DFT results

Formula & Space group & Case & Method & Remark & Result \\
\hline
D022 Al3Ti & - & - & DFT (LDA) & - & electronic DOS in a window of about ±0.2 eV centered on the Fermi energy 0.444 states/eV per atom; avg. Fermi velocity v_F 4.571 10⁵ m/s \\
AlAsGaN & R3m, no. 160 & lead incorporated on the gallium sublattice, sublattice concentration 1/7 & PET-OMat-S (machine-learned potential) & - & ΔE_sub 2.65 eV \\
ordered Ga0.5Al0.5Sb & R3m, no. 160 & - & DFT (PBEsol) & - & atomic volume 29.0 Å3/atom \\
beta-Co(111) surface & - & d_slab = 10.0 Å & LDA (VWN) & - & electronic DOS in a window of about ±0.2 eV centered on the Fermi energy 1.159 states/eV per atom; DOS spin polarization near E_F -72.28 %; maximum local spin moment 1.710 μ_B \\
AuGe2SbTe5 & P3m1, no. 156 & bismuth incorporated on the germanium sublattice (site 1 of 2), sublattice concentration 1/8 & optB88-vdW & doubtful: it includes the strain energy of another functional's geometry & ΔE_sub -0.02 eV \\
Na2O4Se & Fddd, no. 70 & neutral sodium interstitial, 28-atom cell, μ_i = μ_i(pure element) & DFT (PBE) & - & defect formation enthalpy ΔH_f 0.42 eV \\
ordered GeS0.2Te0.8 & Cm, no. 8 & - & HSE06@PBE & - & computed smallest direct gap 0.931 eV \\
ordered InTe0.5Se0.5 & R3m, no. 160 & two-dimensional crystal, 2 monolayers & PBE+D3(BJ) & doubtful & conduction band minimum below the vacuum level 4.30 eV \\